Calculated properties

At the GGA-PBEsol level, a neutral La vacancy (site 1 of 3) in La4Se3O4 in Amm2 (33-atom cell) shows a mean radial displacement of the defect's first coordination shell (positive outward) of 0.309 angstrom and a largest displacement magnitude among host-lattice atoms of 0.680 angstrom.
At the GGA-PBE level, the point defect V(Sn)[0] in ordered Sn0.125Si0.375Ge0.5 in Pmm2, no. 25 (simulation box of 32 atoms) shows a mean radial displacement of the defect's first coordination shell (positive outward) of -0.352 angstrom and a largest displacement magnitude among host-lattice atoms of 0.580 angstrom.
At the rev-vdW-DF2 level, the point defect Mo(Se)[0] in MoWSeTe3 in P3m1, no. 156 (simulation box of 24 atoms) shows a mean radial displacement of the defect's first coordination shell (positive outward) of -0.126 angstrom and a largest displacement magnitude among host-lattice atoms of 0.130 angstrom.
At the GGA-PBE level, the point defect V(Ga)[0] in ordered TiGa0.5Al0.5 in Cmmm, no. 65 (simulation box of 32 atoms) shows a mean radial displacement of the defect's first coordination shell (positive outward) of -0.007 angstrom and a largest displacement magnitude among host-lattice atoms of 0.049 angstrom.
At the r²SCAN level, the point defect V(In)[0] (site 5 of 6) in In6PAs5 in Cm, no. 8 (simulation box of 36 atoms) shows a mean radial displacement of the defect's first coordination shell (positive outward) of -0.292 angstrom and a largest displacement magnitude among host-lattice atoms of 0.324 angstrom.
According to GGA-PBE, the point defect V(W)[0] (next to 4 Ge and 2 Si) in ordered WSi0.5Ge0.5 in Pmm2, no. 25 (simulation box of 32 atoms) has a mean radial displacement of the defect's first coordination shell (positive outward) of -0.127 angstrom and a largest displacement magnitude among host-lattice atoms of 0.160 angstrom.
At the r²SCAN level, the point defect V(P)[0] in NbPS in Immm, no. 71 (simulation box of 30 atoms) shows a mean radial displacement of the defect's first coordination shell (positive outward) of -0.012 angstrom and a largest displacement magnitude among host-lattice atoms of 0.300 angstrom.
According to r²SCAN, the point defect V(P)[0] (next to 3 Mo and 3 Ta) in MoWTaP3 in P3m1, no. 156 (simulation box of 24 atoms) has a mean radial displacement of the defect's first coordination shell (positive outward) of 0.014 angstrom and a largest displacement magnitude among host-lattice atoms of 0.110 angstrom.
According to GGA-PBEsol, a neutral As vacancy (3-fold site) in InBAs2 in P3m1 (36-atom cell) has a mean radial displacement of the defect's first coordination shell (positive outward) of 0.144 angstrom and a largest displacement magnitude among host-lattice atoms of 2.752 angstrom.
At the GGA-PBE level, the point defect Ga(Al)[0] (site 3 of 4) in ordered Ga0.2Al0.8P in Cm, no. 8 (simulation box of 30 atoms) shows a mean radial displacement of the defect's first coordination shell (positive outward) of 0.006 angstrom and a largest displacement magnitude among host-lattice atoms of 0.007 angstrom.
According to GGA-PBE, the point defect V(Si)[0] (site 3 of 5) in ordered Ge0.125Si0.875 in Amm2, no. 38 (simulation box of 32 atoms) has a mean radial displacement of the defect's first coordination shell (positive outward) of -0.583 angstrom and a largest displacement magnitude among host-lattice atoms of 2.136 angstrom.
According to GGA-PBEsol, the point defect V(N)[0] (site 2 of 4) in ordered Ga0.75Al0.25N in P3m1, no. 156 (simulation box of 32 atoms) has a mean radial displacement of the defect's first coordination shell (positive outward) of -0.071 angstrom and a largest displacement magnitude among host-lattice atoms of 0.079 angstrom.